Calculated properties

According to HSE06 hybrid DFT, Cu3HfO4 (#12) has a computed smallest valence-to-conduction band separation at the same k-point of 2.30 eV.

At the r2SCANh level, PbCu12Zn6Ge5S24 (C2) shows a computed smallest valence-to-conduction band separation at the same k-point of 1.32 eV, a computed band gap in the presence of spin-orbit coupling of 1.27 eV, a mass per unit volume of 4.47 g/cm³ and a signed distance to the hull of all other phases (positive above) of 73 meV atom⁻¹.

According to HSE06 hybrid DFT, Ti2Fe2Os2AlSb (P-4m2) has a computed energy band gap of 1.4 eV.

At the r2SCAN+rVV10 level, Ga2GeSe2Si (#160) shows a G of 25 GPa and a Young's modulus of 62 GPa.